DFT results

Within r2SCAN+rVV10, a surface W atom (bonded to 10 W, and to Ta of the adsorbate; 0.1 Å below the adsorbate-free surface's top heavy atom) beside intact adsorbed TaCl5 on bare W(110) slab (adsorbed at an areal density of 0.88/nm²) (remark: partly dissociated, with a bond stretched by over 18%; at best metastable, as a reacted form is lower) is found to have a d_min(W–W) of 2.64 Å, a longest W–W bond length of 3.19 Å and a tungsten–tantalum bond distance to the adsorbate of 2.58 Å.